compound & symmetry & system & method & result \\
\hline
Sn2Si & Imma & substitutional Al impurity at the Sn site (next to 4 Sn), 1 out of 20 & r2SCAN & DOS near EF (about ±0.4 eV) 0.133 states/eV per atom \\
WV & Pm-3m & - & PBEsol & DOS near EF (about ±0.4 eV) 0.768 states/eV per atom; directionally averaged bare plasma frequency 7.872 eV; orientationally averaged ρλ figure of merit 5.873 10⁻¹⁶ Ω m²; ΔE_mix vs. Im-3m V and Im-3m W -83.07 meV per atom \\
MoSi2C3 & P3m1 & neutral C antisite on the Mo site (site 1 of 2), 48-atom simulation cell & PBEsol & DOS near EF (about ±0.4 eV) 0.249 states/eV per atom \\
SnSiGe2 & Pm & - & r2SCAN+rVV10 & DOS near EF (about ±0.4 eV) 0.052 states/eV per atom \\
ordered Hf0.5Zr0.5N & Pmma & - & revPBE & DOS near EF (about ±0.4 eV) 0.257 states/eV per atom \\
BeTi & Imma & - & PBE & DOS near EF (about ±0.4 eV) 0.763 states/eV per atom; directionally averaged bare plasma frequency 3.786 eV; orientationally averaged ρλ figure of merit 11.29 10⁻¹⁶ Ω m²; ΔE_mix vs. P63/mmc Be and P63/mmc Ti -73.46 meV per atom \\
ordered Zr0.25Ti0.75Si & Pm & substitutional Sc impurity at the Zr site, -2.4% biaxial strain in the (100) plane (indexed on the ordered cell), 1 in 4 & LDA & DOS near EF (about ±0.4 eV) 0.402 states/eV per atom \\
AlBSb2 & P3m1 & - & PBEsol & DOS near EF (about ±0.4 eV) 0.129 states/eV per atom \\